Simulation summary

crystal  space group  system  method  remark  result
hydroxylated α-Al2O3(0001) surface with 15.3 bridging OH groups per nm²  -  C atom (bonded to H, O and 2 C; C-O 1.41 Å, C-C 1.52 Å) of intact adsorbed Ti(OiPr)4, 0.73 nm⁻² coverage  HSE06 ΔSCF on r2SCAN+rVV10 geometries  its lab check passed, but had no case like this  C 1s BE (vs. E_vac of the adsorbate-free surface, one-point calibration to experiment) 291.64 eV
CH2CH(CH)O(ads) on Mo(321)  -  -  rev-vdW-DF2  this method missed its lab check  formation energy relative to CH4(g), H2O(g) and H2(g) 1.40 eV
the reaction Ir(cod)(Cp)* + O* → Ir(cyclo[CCH2CH2CHCHCH2CH2CH])(Cp)* + OH* on Ir(111)  -  cod: 1,5-cyclooctadiene  optB88-vdW//rev-vdW-DF2  this method puts whole depositions too far uphill  reaction energy E_rxn, non-interacting separate adsorbates -2.24 eV
rutile TiO2 with 1 Al for Ti and 1 F for O in 8 formula units  -  lowest arrangement found, (001) film at +2% biaxial strain, space group Cm  LDA  not checked against measurements  strain energy E_strain relative to the zero-stress cell 25.8 meV per formula unit; average biaxial stress (+ tensile, − compressive) 6.5 GPa
manganese at the Σ3 (111) coherent twin boundary with a [1-10] tilt axis in fcc rhodium  -  substitutional at Rh site, 3.2 solute atoms/nm²  r2SCAN + Landauer transport  this method missed its lab check on pure metals' clean boundaries; what a magnetic solute adds depends strongly on the functional; may not be converged  spin-up specific resistance 0.378 fΩ m²; specific resistance for spin-down electrons 0.552 fΩ m²
reaction CH3C* → CH3* + C* on N-terminated ε-TaN(10-11)  -  -  rev-vdW-DF2  not checked against measurements  reaction energy E_rxn, non-interacting separate adsorbates 0.65 eV
amorphous Si3N4 film surface with NH2 and NH site densities of 4.3 and 4.3 nm⁻², respectively  -  reaction HCOOH → O2CH* + H* (by O-H scission, opening one of the surface's Si-N bonds), in-plane cell area 1.16 nm², pressure of the gas 10 Pa  transition-state theory on ωB97M-V//r2SCAN+rVV10  r2SCAN+rVV10 missed its lab check on sticking probabilities; its edge-sharing tetrahedra may be unusually reactive; one patch of a glass that a learned potential made; the product can fall back, so it assumes a further step that takes 1 s; the saddle may be that of another motion; the slab has a lower form; with estimated vibrations  log10 of the net turnover frequency in s⁻¹ at 150 °C, neglecting competing reactions -2.9; log10 of the net turnover frequency in s⁻¹ at 250 °C, neglecting competing reactions -4.9; log10 of the net turnover frequency in s⁻¹ at 350 °C, neglecting competing reactions -6.2; log10 of the net turnover frequency in s⁻¹ at 450 °C, neglecting competing reactions -7.2
amorphous mixed oxide of indium, gallium and zinc in the atomic proportions 4:2:3  -  O atom (of a hydroxyl; neighbours Zn at 2.01 Å (which has 4 O), Zn at 2.05 Å (5 O), In at 2.25 Å (4 O); H at 0.978 Å; 0.98 Å from the defect) at interstitial H (charge -1; as a hydroxyl; nearest metals Zn at 2.3 Å, Ga at 2.5 Å, Zn at 2.6 Å, In at 2.8 Å and Zn at 2.9 Å)  r²SCAN  not checked against measurements; a learned potential made the glass; it may ionize in a larger cell; metals trap two of the electrons, and in HSE06 such forms are almost never as stable as charge +1; includes a lasting rearrangement of the glass; without the cell's charged background, about 0.2 eV higher per unit of positive charge; with the core hole its sign may differ  O 1s XPS binding energy shift (initial-state approximation) referenced to the mean of all O sites in the defect-free film 0.53 eV; O 1s BE shift (initial state only, same atom, defective minus pristine) 0.87 eV
dimerized Si(100) (2×1) fully covered by OH/H pairs, one per dimer, with the OH groups in line along one side of the row  -  surface O atom (bonded to H and Si, and to B of the adsorbate; donating an H bond to O; 0.1 Å below the adsorbate-free surface's top heavy atom) beside intact adsorbed BCl3, 0.85 nm⁻² coverage  HSE06 ΔSCF on r2SCAN+rVV10 geometries  its lab check passed, but had no case like this; at best metastable, as a reacted form is lower  O 1s BE (vs. E_vac of the adsorbate-free surface, one-point calibration to experiment) 538.19 eV
zinc-blende GeSi  F-43m, No. 216  tungsten interstitial, ordered model, charge q = 0, n_def = 1×10²⁰ cm⁻³  r2SCAN + T-matrix and Boltzmann transport  this method missed its lab check; the real, disordered material conducts heat much less well  mean phonon-defect scattering rate at 0.5 THz (force-constant perturbation only) 0.0079 ns⁻¹; mean phonon-defect scattering rate at 1 THz (force-constant perturbation only) 0.16 ns⁻¹; mean phonon-defect scattering rate at 1.5 THz (force-constant perturbation only) 1.3 ns⁻¹; mean phonon-defect scattering rate at 2 THz (force-constant perturbation only) 12 ns⁻¹; mean phonon-defect scattering rate at 3 THz (force-constant perturbation only) 120 ns⁻¹; mean phonon-defect scattering rate at 4 THz (force-constant perturbation only) 110 ns⁻¹
gas-phase reaction SiH3(nPr) → SiH3 + nPr  -  -  ωB97M(2)//PBE0-D3(BJ)  -  BDE at 298 K 361.8 kJ/mol
the aqueous oxidation of the Ge-Si bond of Ge(SiH3)(OH)2-SiH3 (a cluster model of SiGe) by H2O2 with HCl  -  3 further explicit waters, etchant at 1 mol/L, its parts already together, multistep oxidation  r2SCAN-D4/SMD//B3LYP-D4  this method missed its lab check  Gibbs free energy of the reactant complex relative to the separated reactants at 25 °C -5.0 kJ/mol; Gibbs energy of the first transition state relative to the separated reactants (Si-O forms, Ge-Si breaks and 2 H transfers, 25 °C) 71.7 kJ/mol; ΔG(intermediate) vs. separated reactants (bond broken, site left vacant, 25 °C) 14.1 kJ/mol; Gibbs energy of the second transition state relative to the separated reactants (Ge-O forms, O-O breaks and 2 H transfers, 25 °C) 32.2 kJ/mol; relative Gibbs energy of the post-reaction complex (25 °C, separated reactants as zero) -444.4 kJ/mol
the reaction NH3* → NH2* + H* on Al/Ni-terminated NiAl(110)  -  -  harmonic transition-state theory on RPBE//rev-vdW-DF2  -  lg(k_fwd/s⁻¹) at 200 °C 0.9; lg(k_fwd/s⁻¹) at 300 °C 2.9; lg(k_fwd/s⁻¹) at 400 °C 4.3; log10 of the site-normalized backward rate constant in s⁻¹ at unit coverages, 300 °C 5.6; log10 of the fraction of gas-phase collisions with the surface that lead to reaction at 300 °C -8.7
α-germanium telluride  R3m, No. 160  niobium substitutional on germanium  HSE06  this method missed its lab check on levels  ZPL (e⁻ capture at q = +1) 0.56 eV; relaxation energy for electron capture in charge state +1 0.12 eV; avg. phonon energy (e⁻ capture at q = +1) 13 meV; lower bound on the Huang–Rhys factor S for electron capture in charge state +1 9.3; classical nonradiative multiphonon (NMP) barrier for electron capture in charge state +1 0.39 eV; PL peak position for radiative electron capture by the +1 charge state 0.44 eV
the gas-phase dissociative ionization e⁻ + MoCp2(OMe)2 → MoCp2(OMe)⁺ + OCH3 + 2 e⁻  -  -  B2GP-PLYP-D3(BJ)//ωB97X-D3(BJ)  not checked against measurements  0 K thermochemical threshold energy 7.84 eV
NH3/F-covered GaN(0001), 3 F per 4 top Ga  -  molecularly adsorbed at 0.95 per nm²  r2SCAN+rVV10  the slab has an unscreened polarization field; a bond of the surface opens  distortion energy of the surface on adsorption 0.80 eV; E(adsorbate in adsorbed geometry) − E(relaxed free adsorbate) 0.02 eV; interaction term of the adsorption energy, with adsorbate and surface in their deformed geometries -3.38 eV; nonlocal correlation contribution to the adsorption energy (dispersion) -0.13 eV; ΔZPE_ads 0.15 eV; largest harmonic wavenumber of the adsorbed species 3521 cm⁻¹